Simulation summary

Within HISS, a •As≡Ga2Al dangling bond with an added Cl, near the Al$_2$O$_3$/GaAs(001) interface with As termination (site in GaAs, distance to interface 2 = 1.0 Å, lower (001) face with As termination, next to Al$_2$O$_3$) (remark: one site in one model; the site was built around H, so may be tight; a lower structure may be missing; the passivant also bonds to other atoms; not checked against measurements) is found to have a passivation reaction energy relative to Cl$_2$ molecules, with the Fermi level at GaAs midgap (negative if exothermic) of -0.48 eV and a passivation ΔE (exothermic negative) for reaction with HCl giving off 1/2 H$_2$, Fermi level at gap center of GaAs of 0.54 eV.